compound & space group & case & functional & remark & result \\
\hline
zinc-blende GaAs & F-43m & Pt on Ga's site, charge 0, spin 3/2, about Td symmetry, nucleus: Pt with 4 As at 2.44 Å, part of the defect and with the most spin & HSE06 & transition-metal guests' couplings missed their lab check; the ground state is unsure; much of the isotropic part may be the PAW potential's error; the orbital term is left out, and may be large & principal component of A(¹⁹⁵Pt) with the smallest absolute value -479 MHz; ¹⁹⁵Pt principal hyperfine coupling constant (second largest in magnitude) -479 MHz; ¹⁹⁵Pt principal hyperfine coupling constant (largest in magnitude) -479 MHz; ¹⁹⁵Pt isotropic hyperfine coupling, core-polarization part -434 MHz \\
hexagonal La2O3 & P-3m1 & Sb on La's site, net spin 0 μB at charge +2 and 1 μB at charge +1, in a metastable form at charge +2 & DD-r2SCAN & one charge is never the lowest (negative U); such values missed their lab check & PL FWHM (0 K, electron capture, initial charge +2) 0.57 eV \\
S-for-N substitution at a threefold N bonded to three Ga, close to the interface between SiO2 and the polar faces of Al0.25Ga0.75N & - & 1.1 Å deep in Al0.25Ga0.75N, interface 2, N-face (000-1) Al0.25Ga0.75N/SiO2 & HSE06 & one site in one model & net spin moment of the cell at charge 0 0.00 μB; closest-neighbor bond length of the S atom, to Ga, charge state 0 2.220 Å; IAO atomic charge of S for the defect in charge state 0 -0.12 e \\
Al(CH3)3 on CH3CH(CH3)O-covered, Al-terminated Al3Ti(110) (CH3CH(CH3)O coverage 3.6 nm⁻²) & - & slab cell with a surface area of 1.4 nm² & RPBE//rev-vdW-DF2 & the same calculation in rev-vdW-DF2 missed its lab check on clean surfaces; an adsorbed state may be short-lived & adsorption energy, with more negative values meaning stronger binding 0.32 eV \\
polar Pca2₁ HfO2 with cation-site fractions of 6.25% Y and 6.25% P & - & zero stress, one Hf28Y2P2O64 special quasirandom structure (SQS) & r2SCAN+rVV10 & - & effective CN of O 2.9; average bond length of O 2.048 Å \\
amorphous In-Ga-Zn-O (In:Ga:Zn = 1:3:6) & - & Ga atom (bonded to 4 O; 2.89 Å from the defect) at interstitial H (charge -1; as H on metal; nearest metals Zn at 1.6 Å, Zn at 1.9 Å, Zn at 2.7 Å, Ga at 2.9 Å and Zn at 3.3 Å) & LAK on r2SCAN geometries & such values missed their lab check; a learned potential made the glass; usually not the lowest form at this charge; includes a lasting rearrangement of the glass & NQCC C_Q for Ga-71 16.6 MHz \\
hexagonal Re & P6_3/mmc & free-standing 0.22 nm thick (0001) film, 1-atom-thick layer & r²SCAN & the relaxation wasn't fully converged; magnetic here, unlike the bulk, perhaps spuriously & DOS at E_F 1.22 states/(eV atom) \\
Al(C2H5)2(hfac) adsorbed on Al/Cu-terminated η2-CuAl(001) (axes b < c < a) & - & hfac: hexafluoroacetylacetonate & optB88-vdW//rev-vdW-DF2 & the same calculation in rev-vdW-DF2 missed its lab check & adsorption energy, with more negative values meaning stronger binding -3.16 eV; ΔE_f (vs. Al(s), CH4(g), H2O(g), HF(g), H2(g)) 7.03 eV \\